Simulation summary

Formula, Case, Functional, Remark, Result
an extra O atom in amorphous Ti38B25N37, "in one cell, at the most stable site, with nearby atoms Ti 1.93, Ti 2.04, Ti 2.08 Å away, without zero-point energy", PBEsol on rescaled r2SCAN geometries, "not checked against measurements; a most stable site has a host atom moved to another place, and a lower one may have been missed; a learned potential made the glass", "E_sol (most stable site, per atom, vs. triplet O2 gas) -4.79 eV"
added oxygen atom in amorphous Ir45Ta55, "single model, ground-state site, Ta neighbours (2.10, 2.12, 2.16, 2.23, 2.50 Å), ZPE not included", DFT (r2SCAN), "not checked against measurements; the glass itself settled at a site, which makes this unsure; a most stable site has a host atom moved to another place, and a lower one may have been missed; a learned potential made the glass", "E_sol (most stable site, per atom, vs. triplet O2 gas) -4.25 eV"
added oxygen atom in amorphous Zr41Si11N48, "one cell, deepest site, neighbors: Zr (2.13 Å), Zr (2.16 Å), Zr (2.18 Å), Zr (2.24 Å), ZPE excluded", DFT (r2SCAN), "not checked against measurements; a most stable site has a host atom moved to another place, and a lower one may have been missed; a learned potential made the glass", "E_sol (most stable site, per atom, vs. triplet O2 gas) -4.93 eV"
an extra O atom in amorphous Ru50Zr50, "mean over cells, without zero-point energy", RPBE on rescaled r2SCAN geometries, "not checked against measurements; a most stable site has a host atom moved to another place, and a lower one may have been missed; a learned potential made the glass", "E_sol (most stable site, per atom, vs. triplet O2 gas) -4.20 eV"
added fluorine atom in amorphous Ru72B28, "mean across simulation boxes, uncorrected for zero-point motion", RPBE on rescaled r2SCAN geometries, "not checked against measurements; a most stable site has a host atom moved to another place, and a lower one may have been missed; a site's energy may be too low, if the glass itself settled; a learned potential made the glass", "solution energy per atom at the energetically most favourable site, relative to F2(g) -0.25 eV"
an extra He atom in amorphous TaN, "in one cell, at the most stable site, with nearby atoms N 2.38, N 2.52, N 2.53, N 2.58, Ta 2.64, N 2.67, N 2.70, Ta 2.77, Ta 2.87, Ta 3.02, Ta 3.12, Ta 3.12, Ta 3.18, Ta 3.35, Ta 3.36 Å away, without zero-point energy", DFT (r2SCAN), not checked against measurements; a learned potential made the glass, "incorporation energy at the most stable site per atom, relative to He gas 0.67 eV"
added helium atom in amorphous Ru50Ta50, "in one cell, at the most stable site, with nearby atoms Ta 1.96, Ru 2.42, Ru 2.56 Å away, without zero-point energy", DFT (r2SCAN), "not checked against measurements; a site's energy may be too low, if the glass itself settled; a learned potential made the glass", "incorporation energy at the most stable site per atom, relative to He gas 2.81 eV"
added carbon atom in amorphous TaN, "mean across simulation boxes, uncorrected for zero-point motion", DFT (r2SCAN), "not checked against measurements; the glass itself settled at a site, which makes this unsure; a most stable site has a host atom moved to another place, and a lower one may have been missed; a learned potential made the glass", "solution energy per solute atom at the energetically preferred site, with respect to diamond -0.99 eV"
added helium atom in amorphous Ta2N, "in one cell, at the most stable site, with nearby atoms N 2.24, Ta 2.25, N 2.42, N 2.45, N 2.50, Ta 2.81 Å away, without zero-point energy", DFT (r2SCAN), not checked against measurements; a cell of the glass isn't fully settled; a learned potential made the glass, "incorporation energy at the most stable site per atom, relative to He gas 1.23 eV"
an extra C atom in amorphous Ta50Si20N30, "in one cell, at the most stable site, with nearby atoms Ta 2.06, Ta 2.09, Ta 2.23, Ta 2.31, Ta 2.36, Ta 2.44 Å away, without zero-point energy", PBEsol on rescaled r2SCAN geometries, "not checked against measurements; a most stable site has a host atom moved to another place, and a lower one may have been missed; a learned potential made the glass", "solution energy per solute atom at the energetically preferred site, with respect to diamond -0.43 eV"
added chlorine atom in amorphous W64B20N16, "in one cell, at the most stable site, with nearby atoms W 2.45, W 2.49, W 2.66, W 2.73, N 2.77, N 2.81, N 2.81, N 2.82, W 2.93, W 3.09 Å away, without zero-point energy", DFT (r2SCAN), "not checked against measurements; a most stable site has a host atom moved to another place, and a lower one may have been missed; a learned potential made the glass", "solution energy per atom at the energetically most favourable site, relative to Cl2(g) 0.69 eV"
added hydrogen atom in amorphous Ru80P20, "single cell, lowest-energy site, Ru neighbors at 1.74, 1.83 and 2.11 Å, no ZPE", PBEsol on rescaled r2SCAN geometries, the same calculation in r2SCAN missed its lab check on diffusion barriers; a learned potential made the glass, "solution energy per atom at the energetically most favourable site, relative to H2(g) -0.30 eV"
added carbon atom in amorphous Al60Ti40, "mean across simulation boxes, uncorrected for zero-point motion", RPBE on rescaled r2SCAN geometries, not checked against measurements; a learned potential made the glass, "solution energy per solute atom at the energetically preferred site, with respect to diamond -1.05 eV"
added fluorine atom in amorphous Ru70Ta30, "in one cell, at the most stable site, with nearby atoms Ta 2.08, Ta 2.10, Ru 2.33, Ru 2.35 Å away, without zero-point energy", PBEsol on rescaled r2SCAN geometries, not checked against measurements; a learned potential made the glass, "solution energy per atom at the energetically most favourable site, relative to F2(g) -1.81 eV"
added oxygen atom in amorphous ZrB2, "one cell, deepest site, neighbors: Zr (2.07 Å), Zr (2.08 Å), Zr (2.08 Å), Zr (2.10 Å), ZPE excluded", RPBE on rescaled r2SCAN geometries, not checked against measurements; a cell of the glass isn't fully settled; a learned potential made the glass, "E_sol (most stable site, per atom, vs. triplet O2 gas) -3.28 eV"
an extra Cl atom in amorphous Ru80P20, "in one cell, at the most stable site, with nearby atoms Ru 2.31, Ru 2.34, Ru 2.38, Ru 2.47, Ru 2.56, Ru 2.79 Å away, without zero-point energy", RPBE on rescaled r2SCAN geometries, "not checked against measurements; a most stable site has a host atom moved to another place, and a lower one may have been missed; a learned potential made the glass", "solution energy per atom at the energetically most favourable site, relative to Cl2(g) 1.92 eV"
added carbon atom in amorphous W36Si14N50, "in one cell, at the most stable site, with nearby atoms Si 1.88, W 2.07, W 2.16, W 2.16, W 2.26 Å away, without zero-point energy", RPBE on rescaled r2SCAN geometries, "not checked against measurements; a cell of the glass isn't fully settled; a most stable site has a host atom moved to another place, and a lower one may have been missed; a learned potential made the glass", "solution energy per solute atom at the energetically preferred site, with respect to diamond -0.18 eV"
added carbon atom in amorphous Ta36Si14N50, "in one cell, at the most stable site, with nearby atoms Si 1.84, Ta 2.16, Ta 2.19, Ta 2.19, Ta 2.25 Å away, without zero-point energy", PBEsol on rescaled r2SCAN geometries, "not checked against measurements; a most stable site has a host atom moved to another place, and a lower one may have been missed; a learned potential made the glass", "solution energy per solute atom at the energetically preferred site, with respect to diamond -0.06 eV"
added oxygen atom in amorphous Cu50Ta50, "single model, ground-state site, Ta neighbours (2.08, 2.16, 2.20, 2.20, 2.21 Å), ZPE not included", RPBE on rescaled r2SCAN geometries, "not checked against measurements; the glass itself settled at a site, which makes this unsure; a most stable site has a host atom moved to another place, and a lower one may have been missed; a learned potential made the glass", "E_sol (most stable site, per atom, vs. triplet O2 gas) -3.57 eV"
added argon atom in amorphous TiSi, "single model, ground-state site, Ti neighbours (2.63, 3.04, 3.14, 3.18, 3.26 Å), ZPE not included", PBEsol on rescaled r2SCAN geometries, "not checked against measurements; a most stable site has a host atom moved to another place, and a lower one may have been missed; a learned potential made the glass", "incorporation energy at the most stable site per atom, relative to Ar gas 4.41 eV"
an extra C atom in amorphous W64B20N16, "in one cell, at the most stable site, with nearby atoms W 2.06, W 2.08, W 2.12, W 2.25, W 2.26 Å away, without zero-point energy", PBEsol on rescaled r2SCAN geometries, "not checked against measurements; a site's energy may be too low, if the glass itself settled; a most stable site has a host atom moved to another place, and a lower one may have been missed; a learned potential made the glass", "solution energy per solute atom at the energetically preferred site, with respect to diamond -0.72 eV"
added carbon atom in amorphous Ir45Ta55, "in a single cell, at the most stable site, nearest Ta atoms at 2.11, 2.14, 2.19, 2.22, 2.34, 2.42 Å, bare DFT energy without ZPE", RPBE on rescaled r2SCAN geometries, not checked against measurements; a learned potential made the glass, "solution energy per solute atom at the energetically preferred site, with respect to diamond -1.53 eV"
added chlorine atom in amorphous TiSi, "single model, ground-state site, Ti neighbours (2.40, 2.43, 2.44, 2.51, 2.70 Å), ZPE not included", PBEsol on rescaled r2SCAN geometries, "not checked against measurements; a site's energy may be too low, if the glass itself settled; a most stable site has a host atom moved to another place, and a lower one may have been missed; a learned potential made the glass", "solution energy per atom at the energetically most favourable site, relative to Cl2(g) -0.55 eV"
added nitrogen atom in amorphous W36Si14N50, "in one cell, at the most stable site, with nearby atoms Si 1.69, W 1.87, W 2.17 Å away, without zero-point energy", RPBE on rescaled r2SCAN geometries, not checked against measurements; a learned potential made the glass, "solution energy per atom at the energetically most favourable site, relative to N2(g) -0.86 eV"